- Mn2Pd5Ga in Pbam: r2SCAN + spin-orbit coupling Mn orbital moment for magnetization along the c axis 0.012 Bohr magnetons, orbital moment per Mn atom (M ∥ a) 0.013 Bohr magnetons
- Rh<sub>9</sub>NiCr<sub>2</sub> in No. 123: r2SCAN + spin-orbit coupling Cr orbital moment for magnetization along the c axis 0.010 Bohr magnetons
- Mn<sub>4</sub>ZrCaSi<sub>4</sub> in No. 123: r2SCAN + spin-orbit coupling Mn orbital moment for magnetization along the c axis 0.021 Bohr magnetons, orbital moment per Mn atom (M ∥ a) 0.020 Bohr magnetons
- EuHBr in No. 129: r2SCAN + spin-orbit coupling Eu orbital moment for magnetization along the c axis -0.031 Bohr magnetons, orbital moment per Eu atom (M ∥ a) -0.021 Bohr magnetons
- Co<sub>2</sub>FeLa in No. 166: r2SCAN + spin-orbit coupling orbital moment per Fe atom (M ∥ a) 0.047 Bohr magnetons
- Ir<sub>2</sub>VTi<sub>3</sub> in No. 164: r2SCAN + spin-orbit coupling V orbital moment for magnetization along the c axis 0.029 Bohr magnetons, orbital moment per V atom (M ∥ a) 0.018 Bohr magnetons, orbital moment per Ir atom (M ∥ a) 0.008 Bohr magnetons
- MnSc<sub>6</sub>P<sub>2</sub> in No. 189: r2SCAN + spin-orbit coupling Mn orbital moment for magnetization along the c axis 0.009 Bohr magnetons, orbital moment per Mn atom (M ∥ a) 0.009 Bohr magnetons
- Mn<sub>2</sub>CoN<sub>2</sub> in No. 139: r2SCAN + spin-orbit coupling Mn orbital moment for magnetization along the c axis -0.004 Bohr magnetons, N orbital moment for magnetization along the c axis -0.006 Bohr magnetons, orbital moment per Mn atom (M ∥ a) 0.001 Bohr magnetons
- Pd<sub>3</sub>Mn<sub>2</sub>Mg in No. 10: r2SCAN + spin-orbit coupling Mn orbital moment for magnetization along [3 0 −2] 0.009 Bohr magnetons, Mn orbital magnetic moment (spin quantization axis along b) 0.010 Bohr magnetons
- IrCo<sub>2</sub>Nb in No. 63: r2SCAN + spin-orbit coupling Co orbital moment for magnetization along the c axis 0.066 Bohr magnetons
- IrNi<sub>2</sub>Se<sub>4</sub> in No. 74: r2SCAN + spin-orbit coupling orbital moment per Ir atom (M ∥ a) 0.020 Bohr magnetons, Ir orbital moment for magnetization along the c axis 0.014 Bohr magnetons
- FePt2Cu in I4/mmm: r2SCAN + spin-orbit coupling Fe orbital moment for magnetization along the c axis 0.080 Bohr magnetons, Pt orbital moment for magnetization along the c axis 0.065 Bohr magnetons, Cu orbital moment for magnetization along the c axis -0.002 Bohr magnetons, Fe orbital moment for magnetization along [110] 0.070 Bohr magnetons, Pt orbital moment for magnetization along [110] 0.073 Bohr magnetons, Cu orbital moment for magnetization along [110] -0.002 Bohr magnetons
- Ba4FeRuO8 in Cmmm: r2SCAN + spin-orbit coupling orbital moment of Fe with magnetisation in the [0.16 1 0] direction 0.021 Bohr magnetons, orbital moment of Ru with magnetisation in the [0.16 1 0] direction -0.006 Bohr magnetons, Fe orbital moment for magnetization along the c axis 0.020 Bohr magnetons, Ru orbital moment for magnetization along the c axis -0.009 Bohr magnetons
- MnZn6 in Fm-3m: r2SCAN + spin-orbit coupling Mn orbital moment for magnetization along the c axis 0.010 Bohr magnetons, Zn orbital moment for magnetization along the c axis -0.002 Bohr magnetons, orbital moment per Mn atom (M ∥ a) 0.008 Bohr magnetons, orbital moment per Zn atom (M ∥ a) -0.001 Bohr magnetons
- VHfF<sub>6</sub> in No. 12: r2SCAN + spin-orbit coupling orbital moment of V with magnetisation in the [1 0.10 0.93] direction -0.033 Bohr magnetons, orbital moment of V with magnetisation in the [0.07 −0.75 1] direction -0.033 Bohr magnetons
- ScNiRhPt in Pmmm: r2SCAN + spin-orbit coupling Sc orbital moment for magnetization along the c axis 0.001 Bohr magnetons, Ni orbital moment for magnetization along the c axis 0.020 Bohr magnetons, Rh orbital moment for magnetization along the c axis 0.028 Bohr magnetons, Sc orbital magnetic moment (spin quantization axis along b) 0.003 Bohr magnetons, Ni orbital magnetic moment (spin quantization axis along b) 0.048 Bohr magnetons
- PtRhCr in No. 12: r2SCAN + spin-orbit coupling orbital moment of Cr with magnetisation in the [−0.02 1 −0.61] direction 0.053 Bohr magnetons, orbital moment of Rh with magnetisation in the [−0.02 1 −0.61] direction 0.007 Bohr magnetons, orbital moment of Cr with magnetisation in the [−0.07 1 0.39] direction 0.046 Bohr magnetons, orbital moment of Rh with magnetisation in the [−0.07 1 0.39] direction 0.006 Bohr magnetons
- Fe<sub>8</sub>NbTi<sub>3</sub> in No. 160: r2SCAN + spin-orbit coupling Nb orbital moment for magnetization along the c axis -0.006 Bohr magnetons
- SnVSb in No. 69: r2SCAN + spin-orbit coupling V orbital moment for magnetization along the c axis -0.009 Bohr magnetons
- L21 GaMnIr<sub>2</sub>: r2SCAN + spin-orbit coupling Ir orbital moment for magnetization along [1 1 −1] -0.019 Bohr magnetons, Mn orbital moment for magnetization along [1 1 −1] 0.061 Bohr magnetons, Ir orbital moment for magnetization along [1 −1 0] 0.005 Bohr magnetons, Mn orbital moment for magnetization along [1 −1 0] 0.061 Bohr magnetons
- MnPd9Ga2 in P4/mmm: r2SCAN + spin-orbit coupling Mn orbital moment for magnetization along the c axis 0.015 Bohr magnetons, orbital moment per Mn atom (M ∥ a) 0.015 Bohr magnetons
- V4FeRu5 in P4/mmm: r2SCAN + spin-orbit coupling Fe orbital moment for magnetization along the c axis 0.067 Bohr magnetons, orbital moment per Fe atom (M ∥ a) 0.068 Bohr magnetons
- LaGdN2 in R-3m: r2SCAN + spin-orbit coupling Gd orbital moment for magnetization along the c axis 0.011 Bohr magnetons, orbital moment per Gd atom (M ∥ a) 0.010 Bohr magnetons
- GaCo<sub>2</sub>La<sub>2</sub> in No. 127: r2SCAN + spin-orbit coupling orbital moment per La atom (M ∥ a) -0.004 Bohr magnetons
- CrFeRuAl in Imm2: r2SCAN + spin-orbit coupling Cr orbital magnetic moment (spin quantization axis along b) -0.014 Bohr magnetons, Ru orbital magnetic moment (spin quantization axis along b) 0.004 Bohr magnetons, Al orbital magnetic moment (spin quantization axis along b) -0.002 Bohr magnetons, Cr orbital moment for magnetization along the c axis -0.011 Bohr magnetons, Fe orbital moment for magnetization along the c axis 0.060 Bohr magnetons
- AgPd<sub>14</sub>Mn in No. 123: r2SCAN + spin-orbit coupling Mn orbital moment for magnetization along the c axis 0.014 Bohr magnetons, Ag orbital moment for magnetization along the c axis 0.001 Bohr magnetons, orbital moment per Mn atom (M ∥ a) 0.016 Bohr magnetons, orbital moment per Ag atom (M ∥ a) 0.002 Bohr magnetons
- V₂MoCr in Imm2, no. 44: r2SCAN + spin-orbit coupling orbital moment per Cr atom (M ∥ a) -0.007 Bohr magnetons, Cr orbital moment for magnetization along the c axis -0.006 Bohr magnetons
- Ba3EuBr4F4 in P4mm: r2SCAN + spin-orbit coupling Eu orbital moment for magnetization along the c axis -0.003 Bohr magnetons, orbital moment per Eu atom (M ∥ a) 0.000 Bohr magnetons
- RhFeMnSi in No. 216: r2SCAN + spin-orbit coupling Mn orbital moment for magnetization along [1 −1 1] 0.019 Bohr magnetons, Fe orbital moment for magnetization along [1 −1 1] 0.011 Bohr magnetons, Mn orbital moment for magnetization along [110] 0.021 Bohr magnetons, Fe orbital moment for magnetization along [110] 0.016 Bohr magnetons
- FePdAu in I4mm: r2SCAN + spin-orbit coupling Fe orbital moment for magnetization along the c axis 0.054 Bohr magnetons, Pd orbital moment for magnetization along the c axis 0.029 Bohr magnetons, Fe orbital moment for magnetization along [110] 0.030 Bohr magnetons, Pd orbital moment for magnetization along [110] 0.029 Bohr magnetons
- Fe<sub>9</sub>Ta<sub>2</sub>Sc in No. 166: r2SCAN + spin-orbit coupling orbital moment per Ta atom (M ∥ a) -0.037 Bohr magnetons
- V<sub>3</sub>TaSe<sub>8</sub> in No. 187: r2SCAN + spin-orbit coupling Ta orbital moment for magnetization along the c axis -0.035 Bohr magnetons, orbital moment per Ta atom (M ∥ a) -0.008 Bohr magnetons